## Sc4Se5S [C2/m], at 300 K
r2SCAN results
κ_lat (a axis): 3.0 W/(m·K)
phonon thermal conductivity along b: 5.6 W/(m·K)
κL,c: 2.0 W/(m·K)

## Cd4Se3S [Pmn21], at 300 K
r2SCAN+rVV10 results
κ_lat (a axis): 4.4 W/(m·K)
phonon thermal conductivity along b: 4.3 W/(m·K)
κL,c: 4.8 W/(m·K)

## tetragonal Ca1 Mg1 Sn1 [P4/nmm], at 600 K
r2SCAN results
κL: 2.1 W/(m·K)
isotopically pure κph: 2.2 W/(m·K)
lattice thermal conductivity of a polycrystal with 100 nm grains: 1.7 W/(m·K)
lattice component of thermal diffusivity: 1.4 mm²/s
isochoric heat capacity per unit volume: 1.49 MJ/(m³ K)
anharmonic linewidth/frequency (heat-capacity-weighted, %): 2.9

## rhombohedral Ba3 Na1 O6 Ru1 [R-3c], at 300 K
r2SCAN results
κ_lat (a axis): 3.9 W/(m·K)
phonon thermal conductivity along b: 3.9 W/(m·K)
κL,c: 4.4 W/(m·K)

## monoclinic B1 Bi1 S4 Sn1 [P21], at 300 K
r2SCAN+rVV10 results
κL: 0.81 W/(m·K)
isotopically pure κph: 0.82 W/(m·K)
lattice thermal conductivity of a polycrystal with 100 nm grains: 0.67 W/(m·K)
lattice component of thermal diffusivity: 0.53 mm²/s
isochoric heat capacity per unit volume: 1.52 MJ/(m³ K)
anharmonic linewidth/frequency (heat-capacity-weighted, %): 4.0

## trigonal Se1 Te1 W1 [P-3m1], at 600 K
r2SCAN+rVV10 results
κ_lat (a axis): 18 W/(m·K)
phonon thermal conductivity along b: 18 W/(m·K)
κL,c: 0.63 W/(m·K)

## RbAuCl4 [C2/c], at 300 K
r2SCAN+rVV10 results
κL: 0.46 W/(m·K)
isotopically pure κph: 0.46 W/(m·K)
lattice thermal conductivity of a polycrystal with 100 nm grains: 0.42 W/(m·K)
lattice component of thermal diffusivity: 0.33 mm²/s
isochoric heat capacity per unit volume: 1.38 MJ/(m³ K)
anharmonic linewidth/frequency (heat-capacity-weighted, %): 6.8

## monoclinic Cr3 Rb1 S5 [C2/m], at 300 K
r2SCAN results
κL: 6.1 W/(m·K)
isotopically pure κph: 6.2 W/(m·K)
lattice thermal conductivity of a polycrystal with 100 nm grains: 4.2 W/(m·K)
lattice component of thermal diffusivity: 3.2 mm²/s
isochoric heat capacity per unit volume: 1.89 MJ/(m³ K)
anharmonic linewidth/frequency (heat-capacity-weighted, %): 0.83

## monoclinic Ba1 Cu1 F7 In1 [C2/c], at 300 K
r2SCAN results
κ_lat (a axis): 1.9 W/(m·K)
phonon thermal conductivity along b: 1.7 W/(m·K)
κL,c: 1.7 W/(m·K)

## thiospinel Co2FeS4, at 300 K
r2SCAN results
κL: 15 W/(m·K)
isotopically pure κph: 15 W/(m·K)
lattice thermal conductivity of a polycrystal with 100 nm grains: 8.2 W/(m·K)
lattice component of thermal diffusivity: 6.5 mm²/s
isochoric heat capacity per unit volume: 2.34 MJ/(m³ K)
anharmonic linewidth/frequency (heat-capacity-weighted, %): 0.62

## LiNbO2 [R3m], at 300 K
r2SCAN results
κL: 21 W/(m·K)
isotopically pure κph: 21 W/(m·K)
lattice thermal conductivity of a polycrystal with 100 nm grains: 15 W/(m·K)
lattice component of thermal diffusivity: 6.5 mm²/s
isochoric heat capacity per unit volume: 3.21 MJ/(m³ K)
anharmonic linewidth/frequency (heat-capacity-weighted, %): 2.1

## tetragonal Bi1 O1 Sb1 Sr4 [I4mm], at 300 K
r2SCAN+rVV10 results
κL: 2.1 W/(m·K)
isotopically pure κph: 2.1 W/(m·K)
lattice thermal conductivity of a polycrystal with 100 nm grains: 1.5 W/(m·K)
lattice component of thermal diffusivity: 1.6 mm²/s
isochoric heat capacity per unit volume: 1.29 MJ/(m³ K)
anharmonic linewidth/frequency (heat-capacity-weighted, %): 3.5